Computed values

HSE gives Ge5Si (C2/m) a volume per atom of 22 Å^3/atom. HSE predicts that the (001) surface plane of Mg2C3 (No. 58) (3.7 Å film) has a calculated bandgap of 2.3 eV. r²SCAN gives P_Pb (3-fold site) in Pb3O4 (No. 135) (1 in 12) a calculated maximum bandgap in the neighbourhood of the Fermi energy of 0.474 eV and a calculated HOMO-LUMO gap of 0.000 eV. Experiment gives Pb3O4 (P42/mbc) a band gap of 2.1 eV (n-type). GGA-PBEsol predicts that a (110) film of K2CuO2 (about 11 Å thick (on the ordered crystal's own axes), with Ni for the outermost Cu) has an average nearest-neighbor distance ⟨d_NN⟩ of 2.106 Å, a thickness excluding van der Waals radii of 8.206 Å and a nearest-neighbour separation between a substitutional atom and the host film of 1.684 Å.